uncovered (0001) face of ruthenium, surface Ru atom (bonded to 9 Ru, and to O of the adsorbate; level with the adsorbate-free surface's top heavy atom) beside reacted MoOCl4 (split into ClMoO (on Ru) and 3 × Cl (on Ru)), surface coverage 0.99 nm⁻² by r²SCAN on r²SCAN+rVV10 geometries (remark: other products may be lower) → Bader charge of Ru (ground state) 0.19 e, Bader charge of Ru (with the core hole, counting its charge) -0.12 e
a-InGaZnO4 (low density, 5.24 g/cc), O atom (bonded to 2 In, 1 Ga and 1 Zn; 2.74 Å from the defect) at an O vacancy (charge +2; the missing O was bonded to 1 In, 1 Ga and 1 Zn; nearest metals In at 2.2 Å, Zn at 2.7 Å, Ga at 2.8 Å, Zn at 3.0 Å and Zn at 3.2 Å) by r²SCAN (remark: such values missed their lab check; a learned potential made the glass) → quadrupole coupling C_Q of ¹⁷O 3.40 MHz, field-gradient asymmetry η 0.42
cubic rhodium aluminide (RhAl) (Pm-3m, no. 221), 1/2[1-11](110) slip, 3% out-of-plane tensile strain, with work against the resulting constant stress counted in the energy by LDA on r²SCAN geometries (remark: not checked against measurements; the energy rises all the way to the end) → unstable stacking fault energy (relaxed only along the normal) 987 mJ/m²
first intermediate in the aqueous cleavage of the Si-O bond of SiF3-OAs(OH)2 (a cluster model of arsenic-doped oxide) by water, 3 further explicit waters, in pure water, associative path; at this point: adduct by B3LYP-D4/C-PCM → Si-O distance (bond to the leaving group) 1.633 Å
bare RuAl(110), surface Al atom (bonded to 6 Ru and 3 Al, and to 2 C and Cr of the adsorbate; 0.1 Å below the adsorbate-free surface's top heavy atom; one of 2 alike) beside intact adsorbed Cr(CO)6, coverage 1.00 per nm² by PBEsol ΔSCF on r²SCAN+rVV10 geometries (remark: its lab check passed, but had no case like this; its calibration, in a metal, may not carry over; at best metastable, as a reacted form is lower) → core-level Al 2p3/2 binding energy (from the Fermi level, calibrated to one measured line) 72.35 eV
AlMe2Cl adsorbed on bare Ni(100), coverage 1.04 per nm², intact by vdW-DF2 (remark: the same calculation in r2SCAN+rVV10 missed its lab check; at best metastable, as a reacted form is lower in r2SCAN+rVV10) → adsorption energy (against half a free [AlMe2Cl]2 molecule) -0.13 eV
the reaction MoCl5* → MoCl4* + Cl* on Mo(110) precovered with 7.1 CH3 per nm², 1.12 nm² cell by optB88-vdW//rev-vdW-DF2 (remark: the same calculation in rev-vdW-DF2 missed its lab check on clean surfaces' barriers; the layer rearranges into a higher form than its reference, and a lower one may exist; the clean surface's value is doubtful) → energy of the transition state less that on the clean surface, both relative to the gas 4.73 eV
zinc blende aluminum phosphide, interstitial Ta atom (Ta_{i}) by DD-RSH-CAM (remark: a lower state may be missing; this method missed its lab check on levels) → emission width at 300 K (hole capture at charge +1) 0.26 eV
boron incorporated interstitially at the coincidence phase boundary between (001)-oriented TiSi2 in the C54 structure and Ti-terminated, (111)-oriented TiN, area per solute 1.38 nm², commensurate at 7:19 surface cells, twist angle of 4.2°, in-plane strains of -3.1% and -3.6% in TiN, lattice axes labelled a < b < c by r²SCAN (remark: not checked against measurements; an idealized interface, with no sites tried inside the TiN; may not be fully relaxed; the host has moments that may be an artifact; the interface was relaxed in a higher electronic state; the conductor would break within itself first) → free-surface segregation energy from an interstitial site in bulk TiSi2 (negative if bound) (solute on the TiN fracture surface) 0.10 eV
surface reaction OSiO_ads → SiO_ads + O_ads on single-crystal Ir(111) by optB88-vdW//rev-vdW-DF2 (remark: not checked against measurements) → reaction energy (each species adsorbed separately) 0.23 eV
amorphous TiO2 with 4.1 OH/nm², H2O adsorbed on a full inhibitor layer of trimethoxy(propyl)silane (bound by Si(nPr)(OMe)3 + H* → SiC5H13O2* + CH4O; 2.0 per nm²), 1.46 nm² of surface per supercell by transition-state theory on ωB97M-V//r²SCAN+rVV10 (remark: r2SCAN+rVV10 missed its lab check on layers' densities and losses; one patch of a glass that a learned potential made; the reference surface relaxed to a lower form) → Arrhenius activation energy of molecular desorption (250 °C) 0.78 eV, log10 of the rate constant of molecular desorption in s⁻¹ (150 °C) 6.9, log10 of the rate constant of molecular desorption in s⁻¹ (250 °C) 8.7, log10 of the rate constant of molecular desorption in s⁻¹ (350 °C) 9.9, log10 of the rate constant of molecular desorption in s⁻¹ (450 °C) 10.7
adsorbed CH3 on Rh(111) with preadsorbed CHC at 4.0 per nm², slab area 1.01 × 10⁻¹⁴ cm² per cell by rev-vdW-DF2 (remark: the surface itself rearranges; the layer rearranges into a lower form than its reference) → net Bader charge on the adsorbate -0.13 e, work function change on adsorption 0.00 eV, highest harmonic wavenumber of the adsorbate 3025 cm-1